First-principles data

- cubic Ge(111) grown on cubic HfO₂(111): r2SCAN+rVV10 work of separation 0.927 J/m², shortest distance across 1.87 Å, interface dipole 0.0177 eV